Computed values

With RPBE//rev-vdW-DF2, we obtain for the reaction MoCl5* → MoCl4* + Cl* on Mo(321) precovered with 16.2 B per nm² (1.11 nm² cell) (remark: it may split as it lands; the search may have missed a lower arrangement of the layer) an intrinsic activation energy of the surface step, from the adsorbed reactant of 0.14 eV.